Simulation summary

| crystal | symmetry | functional | result | measured |
|---|---|---|---|---|
| Ba<sub>2</sub>PuAmO<sub>6</sub> | Immm, orthorhombic | r2SCAN+U | formation energy -3.23 eV atom⁻¹ | - |
| K<sub>2</sub>USi<sub>6</sub>O<sub>15</sub> | C2/c, monoclinic | r2SCAN+U | E<sub>VBM</sub> − E<sub>VBM</sub>(opposite spin) 2.95 eV; fully spin-polarised energy range at the bottom of the conduction band 0.69 eV | - |
| NbCoB2 | Pnma | DFT-r2SCAN | N(E<sub>F</sub>) 0.37 per eV per atom | - |
| Ca<sub>5</sub>In<sub>4</sub>Ge | P4/mmm, tetragonal | DFT-r2SCAN | L* (CIELAB colour) 82; a* 6; CIELAB b* 9; chroma C* 10 | - |
| MnNi<sub>6</sub>In | P4/mmm, tetragonal | DFT-r2SCAN | Mn 3d projected DOS at the Fermi level (states/eV per Mn atom) 0.23; Ni 3d projected DOS at the Fermi level (states/eV per Ni atom) 0.55; In 5s projected DOS at the Fermi level (states/eV per In atom) 0.057; In 5p projected DOS at the Fermi level (states/eV per In atom) 0.20 | - |
| Ru2HfSi | Fm-3m | DFT-r2SCAN | ruthenium 4d occupation number per atom 7.5; centre of gravity of the occupied Ru 4d states with respect to the top of the valence band -3.18 eV; hafnium 5d occupation number per atom 3.0; centre of gravity of the occupied Hf 5d states with respect to the top of the valence band -3.76 eV; silicon 3p occupation number per atom 2.7; centre of gravity of the occupied Si 3p states with respect to the top of the valence band -4.90 eV | - |
| Ag<sub>2</sub>ZnAuF<sub>6</sub> | P-1, triclinic | DFT-r2SCAN | effective mass of electrons 3.50 m_e | - |
| VCr<sub>2</sub>Ir<sub>3</sub> | Cmmm, orthorhombic | DFT-r2SCAN | real part of the dielectric function at 633 nm 5.9; absorptive part ε<sub>2</sub> of the complex permittivity for 633 nm light 43 | - |
| BaMg<sub>4</sub>In | Cmcm, orthorhombic | DFT-r2SCAN | elastic constant C<sub>11</sub> 59.5 GPa; elastic constant C<sub>12</sub> 17.5 GPa; elastic constant C<sub>13</sub> 25.6 GPa; elastic constant C<sub>22</sub> 67.5 GPa; elastic constant C<sub>23</sub> 10.1 GPa; elastic constant C<sub>33</sub> 44.2 GPa | - |
| KAu2SbS4 | I222 | r2SCAN+rVV10 | convex hull distance ΔE<sub>hull</sub> 68 meV atom⁻¹; cohesive energy (E<sub>coh</sub>) 3.37 eV atom⁻¹; crystal density 5.32 g/cm³; DFT+SOC formation energy -0.399 eV atom⁻¹ | - |
| KCuUSe<sub>3</sub> | Cmcm, orthorhombic | r2SCAN+rVV10 | K-site V<sub>zz</sub> -0.31 ×10²¹ V/m²; EFG asymmetry parameter η at the K site 0.72; magnitude of the K quadrupole coupling constant 0.450 MHz; max. NQR freq. (K) 0.244 MHz; Cu-site V<sub>zz</sub> 0.41 ×10²¹ V/m²; EFG asymmetry parameter η at the Cu site 0.99 | - |
| La<sub>2</sub>YInN | P4/mmm, tetragonal | r2SCAN+rVV10 | K<sub>0</sub> 78 GPa | - |
| Ba3Mn2TiO9 | P63/mmc | r2SCAN+U | effective mass of electrons 12.00 m_e | - |
| KGaSiO<sub>4</sub> | P31c, trigonal | r2SCAN shifted to the HSE06 gap | n(0) 1.57; high-frequency dielectric constant ε<sub>∞</sub> 2.45; RI at 589 nm 1.58; optical birefringence (λ → ∞) 0.016; birefringence at a wavelength of 589 nm 0.017; Abbe number V<sub>d</sub> 66 | KGaSiO4 (phase not stated): refractive index 1.579 (at 589 nm, greatest principal value) |
| LaNi<sub>2</sub>GaP | P4/nmm, tetragonal | DFT-r2SCAN | width of the photon-energy range with hyperbolic dispersion 0.00 eV; average interband ε₂ between 800 and 2500 nm 26 | - |
| C<sub>3</sub>H<sub>12</sub>Ga<sub>2</sub>N<sub>2</sub>Se<sub>7</sub> | P2<sub>1</sub>, monoclinic | DFT-HSE06 | computed energy band gap 2.55 eV | - |